crystal & system & functional & remark & forward barrier [eV] & reaction energy (final less initial state) [eV] \\
\hline
Ge-centred dangling bond with Si₂Ge back-bonds near the SiO$_{2}$/Si$_{0.25}$Ge$_{0.75}$(001) interface with Si$_{0.25}$Ge$_{0.75}$ at its own relaxed lattice constant & 1.4 Å into the Si0.25Ge0.75 from interface 1, total charge +1, reaction: Ge-H + H in a bond of the channel → bare Ge + H2 & DFT (r2SCAN) & one path at one site in one model; the reactants have a lower arrangement; the same calculation in HSE06 missed its lab check & 0.77 & -0.11 \\